Calculated properties

rutile TiO2 (P42/mnm), Tc on Ti's site, charge -2, spin 3/2, about Cs symmetry, nucleus: O with 3 Ti at 1.87 to 2.03 Å, 4.58 Å from the atom with the most spin
functional: r2SCAN on HSE06 geometries
remark: this charge is never the stable one
Voronoi atomic spin population ρ: 0.010 electrons

thermal RhSi ALD (first pulse: Rh(CH₂CHCH₂)₃, second pulse: SiH₃N(CH₃)₂, substrate: Si-terminated RhSi(011), prototype: MnP, axes: b < a < c), doses: 10 Pa for 2 s then 100 Pa for 10 s, with 5 s purges
functional: a mean-field microkinetic model on rev-vdW-DF2 (worse than guessing on published processes)
remark: this model missed its lab check; growth from the precursor alone may be false; the precursor already loosens a ligand as it lands; the model has no sink for the precursor's carbon, so any that stays limits growth; self-limited growth, with solid C favoured
net Rh deposition per ALD cycle at 200 °C: 0.65 atoms/nm²
net Si deposition per ALD cycle at 200 °C: 0.86 atoms/nm²

substitutional Co on Ti sites at the (131) twin boundary in C54 TiSi₂, solute coverage 2.74 nm⁻², axes a < b < c
functional: LAK + Landauer transport
remark: the same calculation in r2SCAN missed its lab check on pure metals' clean boundaries; may not be converged
ΔRA relative to the clean boundary: 0.21 fΩ m²
specific resistance: 2.12 fΩ m²
R̄: 57.1 %
Landauer G/A: 0.2694 ×10¹⁵ S/m²

a-InGaO (In:Ga = 2:1), Ga atom (with a share of the trapped electrons; neighbours O at 1.86, 1.88 and 1.89 Å; nearest metal In at 2.86 Å; 1.56 Å from the defect) at an O vacancy (charge 0; the missing O was bonded to 2 In and 1 Ga; nearest metals Ga at 1.6 Å, In at 1.9 Å, In at 2.6 Å, Ga at 3.1 Å and In at 3.6 Å)
functional: r²SCAN
remark: such values missed their lab check; a learned potential made the glass
gallium-71 quadrupolar coupling C_Q: -9.1 MHz
quadrupole asymmetry parameter η: 0.21

6-atom molybdenum nucleus on the clean IrO₂(110) surface, lowest-energy structure found, unreacted with the surface
functional: r2SCAN+rVV10
remark: this method missed its lab check; may include a change of the surface itself; a larger cell may hold a lower, longer shape; rests on an intact structure that is metastable against reacting with the surface; the thin slab distorts
energy per atom to break the cluster up completely into isolated adatoms on the surface: 0.20 eV
E_(N−1) + E_1 − E_N (adsorbed clusters and isolated adatom): -0.03 eV

gas-phase conversion of VOCl₃ to VO(SiHCl₂)Cl₂ via silylation by SiH₂Cl₂ with release of HCl
functional: ωB97M-V//ωB97X-D3(BJ)
remark: not checked against measurements; a species has a lower, rearranged form
ΔH of reaction at 298 K: 88.3 kJ/mol
reaction Gibbs energy Δ_rG at 100 °C and 1 bar: 90.1 kJ/mol
reaction Gibbs energy Δ_rG at 200 °C and 1 bar: 91.6 kJ/mol
reaction Gibbs energy Δ_rG at 300 °C and 1 bar: 93.2 kJ/mol
reaction Gibbs energy Δ_rG at 400 °C and 1 bar: 94.8 kJ/mol

abstraction reaction YCl₃ + CH₃ → YCl₂ + CH₃Cl in the gas phase
functional: ωB97X-D3(BJ)
entropy of the doublet transition state relative to the separated reactants at 298 K and 1 bar: -119.2 J/(mol K)
vibrational zero-point component of Δ‡H on the doublet PES referenced to the separated reactants: 14.7 kJ/mol

Si–Si bond rupture in aqueous medium with HF₂⁻ as the etching species (silicon represented by the cluster SiH₂(SiH₃)–SiH₃), plus 4 explicit H2O, etchant conc. 1 M, proceeding associatively
functional: ωB97M-V/SMD//B3LYP-D4
remark: this method missed its lab check; the change with temperature is unreliable
free energy of activation ΔG_act (80 °C, max. rise from reactants or any prior minimum): 113.9 kJ/mol
log10 of the Eyring rate constant per bond (s⁻¹) at 80 °C and 1 M etchant: -4.0

OH-terminated amorphous SiO₂ (4.1 OH nm⁻²), band of the torsion of OH bonded to Si (one mode per cell) at the reacting site before the step O-H* + SiMe3(NEt2) → O-SiMe2(NEt2)* + CH4, supercell cross-section 1.5 nm²
functional: rev-vdW-DF2
remark: not checked against measurements; one small patch, and a learned potential made the glass; less sure, as it couples to atoms that were held
infrared intensity I_⊥ (per cell, field perpendicular to the surface plane): 18 km/mol

additional C atom in a-TaC, one cell, deepest site, nearby atoms: Ta (2.12, 2.16, 2.27, 2.29, 2.34 Å), ZPE omitted
functional: r²SCAN
remark: not checked against measurements; a learned potential made the glass
E_sol per atom at the most stable site, diamond reference: -0.11 eV

W(CO)₆ on Si(111) terminated by one CH₃ group per surface Si atom, molecular adsorbate, areal density 0.87 nm⁻²
functional: ωB97M-V//r2SCAN+rVV10
remark: not checked against measurements
electronic adsorption energy ΔE_ads, exothermic negative: -0.37 eV

amorphous In-Ga oxide (In:Ga = 1:1), In atom (bonded to 5 O and 1 H; to 5 O without the defect; 2.02 Å from the defect) at interstitial H (charge -1; as H on metal; nearest metals In at 1.8 Å, In at 2.0 Å, Ga at 3.1 Å, Ga at 3.5 Å and Ga at 3.7 Å)
functional: r²SCAN
remark: such values missed their lab check, which had only other elements; a learned potential made the glass; usually not the lowest form at this charge
¹¹⁵In quadrupole coupling C_Q (eQV_zz/h): 222 MHz
quadrupole asymmetry parameter η: 0.78

Al interstitial in a-SrTiO₃, q = +3 e, averaged over the simulation cells
functional: RPA on r2SCAN's orbitals
remark: not checked against measurements; a learned potential made the glass; a lower path may be missing; from 1 of 2 cells
change in the 10 Å migration barrier from the lowest site, relative to r2SCAN: 0.08 eV

non-crystalline In–Ga–Zn oxide with [In]:[Ga]:[Zn] = 1:4:1, Ga atom (with a share of the trapped electrons; neighbours O at 1.85, 1.87 and 1.92 Å; nearest metal In at 2.67 Å; 1.46 Å from the defect) at an O vacancy holding one H (charge -1; as H on metal; the missing O was bonded to 1 In, 1 Ga and 1 Zn; nearest metals Ga at 1.5 Å, In at 1.8 Å, Zn at 2.3 Å, In at 3.4 Å and Ga at 3.6 Å)
functional: LAK on r2SCAN geometries
remark: such values missed their lab check; a learned potential made the glass; metals trap two of the electrons, and in HSE06 such forms are almost never as stable as charge +1
gallium-71 quadrupolar coupling C_Q: 14.3 MHz
quadrupole asymmetry parameter η: 0.49

rutile GeO₂, point defect Mn_Ge, charge -1, spin 2, about D2h symmetry, nucleus: Ge with 6 O at 1.87 to 1.93 Å, 3.41 Å from the atom with the most spin, mean of 4 alike
functional: r2SCAN on HSE06 geometries
⁷³Ge quadrupolar coupling constant: 12.6 MHz
Voronoi atomic spin population ρ: 0.003 electrons

SiCl₂F(a) → SiClF(a) + Cl(a) on CoSi₂(110)-Co/Si
functional: harmonic transition-state theory on rev-vdW-DF2
remark: this method missed its lab check on barriers
200 °C forward rate constant, log10(k/s⁻¹): 10.9
300 °C forward rate constant, log10(k/s⁻¹): 11.2
400 °C forward rate constant, log10(k/s⁻¹): 11.4
log₁₀(k_−1/s⁻¹), reverse step, per site with θ = 1 for each reacting adsorbate, T = 300 °C: 11.6

subsurface interstitial C under the W(100) surface, 1.2 C atoms/nm², most stable site up to 2.15 Å deep
functional: rev-vdW-DF2
vibrational wavenumber of C in the frozen host (lowest of its three modes): 406 1/cm
wavenumber ν̃ of the second highest of three localised carbon vibrations in a static lattice: 524 1/cm
highest of the three C normal-mode frequencies in a rigid host: 735 1/cm

m-HfO₂, Ca_Hf–W_Hf pair, charge +1, spin 1/2, about C1 symmetry, nucleus: O with 3 Hf at 2.04 to 2.16 Å, 2.61 Å from the atom with the most spin
functional: DD-PBE0 on HSE06 geometries
remark: this charge is never the stable one
isotropic ¹⁷O hyperfine constant A_iso: -15.4 MHz
¹⁷O anisotropic HFCC A_aniso (A∥ = A_iso + 2A_aniso): -16.7 MHz
C_Q(¹⁷O): -1.69 MHz
Voronoi atomic spin population ρ: 0.098 electrons

SiO₂/4H-SiC (polar faces), added C atom (bonded to 1 C at 1.37 Å and 2 Si at 1.77 to 1.79 Å; 6.8 Å into the 4H-SiC from the interface at the Si face (0001) of 4H-SiC) at interstitial C (charge 0; spin moment 2 μB; 6.8 Å into the 4H-SiC from the interface at the Si face (0001) of 4H-SiC) in a stack
functional: PBEsol ΔSCF on HSE06 geometries
remark: atoms' shifts narrowly missed their lab check; one small model of the interface; the mean of any spin-split line
C 1s core-level shift relative to the mean binding energy inside defect-free 4H-SiC: -0.47 eV

aqueous-phase scission of the Si-C linkage by HF in the Si(OH)₃-CH₃ cluster representing a low-κ SiCOH dielectric, no additional explicit waters, 1 M etchant, associative pathway
functional: ωB97M-V/C-PCM//B3LYP-D4
remark: this method missed its lab check
free energy of activation ΔG_act (25 °C, max. rise from reactants or any prior minimum): 163.4 kJ/mol
log10 of the Eyring rate constant per bond (s⁻¹) at 25 °C and 1 M etchant: -15.8

clean Mo(110), one impact of a neutral 50 eV Ar atom, incident along the surface normal, impact point 0.1 Å from the centre of the widest gap among the topmost atoms, path 1.56 Å from one top Mo and 1.72 Å from another top Mo, substrate at 0 K
functional: r2SCAN molecular dynamics
remark: one trajectory, not a mean
final kinetic energy of the remaining atoms after 550 fs: 9.68 eV
rise in the system's potential energy when the run ends at 550 fs: 16.02 eV
dissipated energy E_diss from damping that mimics the surrounding solid (end of run, 550 fs): 21.69 eV

β-Ga₂O₃(010), fluorinated to 2.9 nm⁻² terminal and 8.7 nm⁻² bridging F, surface Ga atom (bonded to 2 O and 2 F, and to 2 Cl of the adsorbate; 0.9 Å below the adsorbate-free surface's top heavy atom) beside reacted HfCl4 (split into Cl3Hf (on F and Ga) and Cl (on Ga)), areal coverage of 0.73 per square nanometer
functional: r2SCAN ΔSCF on r2SCAN+rVV10 geometries
remark: its lab check passed, but had no case like this; the surface is metastable, as it has a lower form; its calibration, in a metal, may not carry over; other products may be lower
Ga 2p3/2 core-level binding energy (CLBE, from the surface's pre-adsorption vacuum level, aligned to one measured peak): 1125.38 eV

hydrogenated amorphous silicon carbonitride (SiCN:H) with 21% H (modelled as Si46N32C26H28), reaction Si-C + H2 → Si-H + H-C of one molecule with one Si-C bond, at one 1.9 Å bond picked as typical, with the attacked Si bonded to 3 N and 1 C, and the leaving C to 1 H and 3 Si at angles of 87°, 123° and 136° to the bond
functional: transition-state theory on r2SCAN+rVV10
remark: not checked against measurements; the glass is a bond-switching model; other bonds change too; no tunnelling or back reaction
lg A at 25 °C (prefactor A in s⁻¹, incl. ZPVE contribution): 11.8
lg A at 400 °C (prefactor A in s⁻¹, incl. ZPVE contribution): 11.7
lg A at 900 °C (prefactor A in s⁻¹, incl. ZPVE contribution): 11.5

amorphous-phase Y₂Si₂O₇, one H2 molecule, energetically preferred site in one glass model, centered 2.44 Å from the nearest atom of the unperturbed network, closest approach H–O at 2.24 Å
functional: rev-vdW-DF2 on r2SCAN+rVV10 geometries
remark: not checked against measurements; a learned potential made the glass
solution energy (relative to the free gas, negative if bound): -0.07 eV